Formula; Symmetry; System; Theory; Remark; Result
MoSi; P4/nmm, No. 129; (100) surface plane, terminated by half a plane of MoSi, with MoSi beneath; r2SCAN; -; "outward relaxation of surface Mo atoms relative to the slab center -0.20 angstrom; outward relaxation of surface Si atoms relative to the slab center -0.15 angstrom"
CuKO2; Cmcm, No. 63; (110) surface plane, K-terminated, with 2 O beneath; r2SCAN; -; outward relaxation of surface K atoms relative to the slab center -0.11 angstrom
CsSbSe2; P2_1/c, No. 14; (100) surface plane, CsSe-terminated, with Se beneath; r²SCAN+rVV10; -; "outward relaxation of surface Se atoms relative to the slab center 0.13 angstrom; outward relaxation of surface Cs atoms relative to the slab center -0.14 angstrom"
Ti3SiO; Cmcm; (130) surface, ending in Si over Ti; r2SCAN; -; outward relaxation of surface Si atoms relative to the slab center 0.15 angstrom
stillwellite-type BCaO5P; -; (10-10) surface plane, terminated by O (out of CaO), with O, P, Ca (out of CaO) and O beneath; r2SCAN; -; outward relaxation of surface O atoms relative to the slab center -0.23 angstrom
AuMg5Rh4; P4/mmm, No. 123; (101) surface plane, terminated by half a plane of MgAu, with MgRh beneath; r2SCAN; -; "outward relaxation of surface Mg atoms relative to the slab center -0.31 angstrom; outward relaxation of surface Au atoms relative to the slab center 0.12 angstrom"
AgCaSb; Pnma, No. 62; (100) surface plane, Ca-terminated, with Ag beneath; r2SCAN; The ionisation energy lies outside the usual range, so it may be wrong; outward relaxation of surface Ca atoms relative to the slab center -0.32 angstrom
PdPt3V2; Pmm2, No. 25; (110) surface plane, PdPt3V2-terminated, with PdPt3V2 beneath; r2SCAN; -; "outward relaxation of surface Pt atoms relative to the slab center -0.03 angstrom; outward relaxation of surface Pd atoms relative to the slab center 0.04 angstrom; outward relaxation of surface V atoms relative to the slab center -0.06 angstrom"
ordered GeSe0.875S0.125; P-1, No. 2; (001) surface plane, terminated by 4 Ge, with Se3S beneath; r²SCAN+rVV10; -; outward relaxation of surface Ge atoms relative to the slab center -0.04 angstrom
Ge2Mn2Y; I4/mmm, No. 139; (101) surface plane, Ge-terminated, with Mn beneath; r2SCAN; -; outward relaxation of surface Ge atoms relative to the slab center -0.05 angstrom
antifluorite Be2C; -; (110) surface plane, terminated by half a plane of Be2C, with Be2C beneath; r2SCAN; -; "outward relaxation of surface Be atoms relative to the slab center -0.08 angstrom; outward relaxation of surface C atoms relative to the slab center -0.06 angstrom"
Ca2N3Nb; C2/c, No. 15; (11-1) surface plane, terminated by half a plane of Ca2N2, with CaNb beneath; r2SCAN; -; "outward relaxation of surface Ca atoms relative to the slab center -0.14 angstrom; outward relaxation of surface N atoms relative to the slab center -0.34 angstrom"
KOTl; C2/m, No. 12; (001) surface plane, K-terminated, with O beneath; r2SCAN; -; outward relaxation of surface K atoms relative to the slab center -0.20 angstrom
GaGe2Mg6; Immm, No. 71; (011) surface plane, Mg-terminated, with Ge, Mg, Mg and Ga beneath; r2SCAN; -; outward relaxation of surface Mg atoms relative to the slab center -0.24 angstrom
C2Cr6N; P-31m, No. 162; (0001) surface plane, terminated by half a plane of N, with 2 Cr beneath; r2SCAN; -; outward relaxation of surface N atoms relative to the slab center -0.22 angstrom
β-AgCuO4P; -; (102) surface plane, AgO-terminated, with half a plane of O, half a plane of O, P, Cu, PO and 2 O beneath; r2SCAN; -; "outward relaxation of surface Ag atoms relative to the slab center -0.50 angstrom; outward relaxation of surface O atoms relative to the slab center -0.45 angstrom"
B3Cd4O10Y; Cm, No. 8; (010) surface plane, O-terminated, with B beneath; r2SCAN; -; outward relaxation of surface O atoms relative to the slab center -0.21 angstrom
La3MoO7; P2_12_12_1, No. 19; (010) surface plane, O-terminated, with O (out of 3 O), half a plane of La2Mo2, 2 O (out of 3 O), La4O6, O, 3 O and La2Mo2 beneath; r²SCAN+U; -; outward relaxation of surface O atoms relative to the slab center 0.00 angstrom
ε-AuSn2; -; (001) surface plane, Sn-terminated, with Au beneath; r2SCAN; -; outward relaxation of surface Sn atoms relative to the slab center -0.28 angstrom
half-Heusler GePtTi; F-43m, No. 216; (100) surface plane, terminated by half a plane of Pt, with TiGe beneath; r2SCAN; -; outward relaxation of surface Pt atoms relative to the slab center -0.36 angstrom
AsMgPSi; Cc, No. 9; (010) surface plane, P-terminated, with Si beneath; r2SCAN; -; outward relaxation of surface P atoms relative to the slab center 0.22 angstrom
Ag3PO4; C2/c; (001) surface, ending in half a plane of Ag over Ag and O; r2SCAN; -; outward relaxation of surface Ag atoms relative to the slab center -0.74 angstrom
Al2Pt3Zr; P6_3/mmc, No. 194; (10-14) surface plane, Al-terminated, with Pt beneath; r2SCAN; -; outward relaxation of surface Al atoms relative to the slab center -0.10 angstrom
As3PSe2Y6; C2/m, No. 12; (11-2) surface plane, As3PSe2Y6-terminated, with As3PSe2Y6 beneath; r2SCAN; -; "outward relaxation of surface Y atoms relative to the slab center -0.15 angstrom; outward relaxation of surface Se atoms relative to the slab center 0.10 angstrom; outward relaxation of surface As atoms relative to the slab center 0.11 angstrom; outward relaxation of surface P atoms relative to the slab center 0.02 angstrom"
BrKO4; Pnma, No. 62; (100) surface plane, O-terminated, with K beneath; r2SCAN; -; outward relaxation of surface O atoms relative to the slab center 0.10 angstrom
CoIr3; C2/m; (111) surface, ending in CoIr3 over CoIr3; r2SCAN; -; "outward relaxation of surface Ir atoms relative to the slab center -0.05 angstrom; outward relaxation of surface Co atoms relative to the slab center -0.08 angstrom"
C5Ta2Ti4; C2/m, No. 12; (131) surface plane, C5Ta2Ti4-terminated, with C5Ta2Ti4 beneath; r2SCAN; -; "outward relaxation of surface C atoms relative to the slab center 0.05 angstrom; outward relaxation of surface Ta atoms relative to the slab center -0.12 angstrom"
GdVO4; I41/amd; (101) surface, ending in Gd over 2 O; r2SCAN; -; outward relaxation of surface Gd atoms relative to the slab center -0.34 angstrom
Y4N3; R-3m; (01-111) surface, ending in Y over N; r²SCAN+rVV10; -; outward relaxation of surface Y atoms relative to the slab center 0.02 angstrom
BaIrP; P2_13, No. 198; (100) surface plane, P-terminated, with Ba beneath; r2SCAN; -; outward relaxation of surface P atoms relative to the slab center -0.13 angstrom
FHHgO; P2_12_12_1, No. 19; (001) surface plane, Hg-terminated, with OHF beneath; r2SCAN; -; outward relaxation of surface Hg atoms relative to the slab center -0.01 angstrom
Ge3N4; I-43d, No. 220; (110) surface plane, terminated by half a plane of Ge, with Ge and N beneath; r2SCAN; -; outward relaxation of surface Ge atoms relative to the slab center -0.05 angstrom